Simulation summary

RPBE on rescaled r²SCAN geometries gives B trapped at a vacancy in niobium [Im-3m] (remark: not checked against measurements) a log₁₀(N_vac/N_host) for a trapped B fraction of 0.5 at T = 100 °C of -18.7, a log₁₀(N_vac/N_host) for a trapped B fraction of 0.5 at T = 400 °C of -11.2 and a log₁₀(N_vac/N_host) for a trapped B fraction of 0.5 at T = 800 °C of -7.8.
r2SCAN predicts that B trapped at a vacancy of Ti in titanium disilicide [Cmcm] (remark: not checked against measurements) has a log₁₀(N_vac/N_host) for a trapped B fraction of 0.5 at T = 100 °C of -12.0, a log₁₀(N_vac/N_host) for a trapped B fraction of 0.5 at T = 400 °C of -7.3 and a log₁₀(N_vac/N_host) for a trapped B fraction of 0.5 at T = 800 °C of -5.2.
RPBE on rescaled r²SCAN geometries gives B trapped at a vacancy of P in molybdenum phosphide [P-6m2] (remark: not checked against measurements) a log₁₀(N_vac/N_host) for a trapped B fraction of 0.5 at T = 100 °C of -55.9, a log₁₀(N_vac/N_host) for a trapped B fraction of 0.5 at T = 400 °C of -31.2 and a log₁₀(N_vac/N_host) for a trapped B fraction of 0.5 at T = 800 °C of -19.7.